| Crystal | Case | Method | Remark | Ionization energy [eV] |
|---|---|---|---|---|
| Ge2SeS | sheet | DFT (r2SCAN) | - | 4.3 |
| GaIn₅Se₆ | freestanding sheet, strained +3% along both in-plane axes | r2SCAN+rVV10 | - | 6.1 |
| ScTeCl | freestanding sheet | rSCAN | - | 7.3 |
| ordered ZrSe₁.₅S₁.₅ | freestanding sheet | DFT (LDA) | doubtful | 5.3 |
| GeSb₂Se₄ | freestanding sheet, in-plane uniaxial ε = -1%, ⊥ shortest lattice translation | DFT (r2SCAN) | doubtful | 4.9 |
| HfSnS4 | sheet | DFT-PBE | - | 6.6 |
| ordered W₀.₅Mo₀.₅Se₂ | freestanding sheet, ε_xx = +2.25%, other strain components zero, x ∥ shortest lattice vector | DFT-PBEsol | - | 5.3 |
| SnBi2Te4 | sheet | hybrid DFT (HSE06) | - | 5.3 |